{"formula": "InGaZnO4 in a low-density amorphous state at 4.75 g/cm³", "case": "O vacancy (charge +1; the missing O was bonded to 3 In; nearest metals In at 1.8 Å, In at 2.0 Å, In at 2.2 Å, Zn at 3.2 Å and Zn at 3.4 Å)", "xc": "LAK on r2SCAN geometries", "remark": "not checked against measurements; a learned potential made the glass; this form is never the stable one in HSE06", "square root of the second central moment of the full EPR spectrum due to In, Ga and H hyperfine interactions [mT]": 241.8, "rms EPR linewidth ΔB_rms (whole pattern, In, Ga and H hyperfine structure, top-contributing nucleus left out) [mT]": 48.9, "spin PR (fraction of the ~170-atom supercell)": 0.051}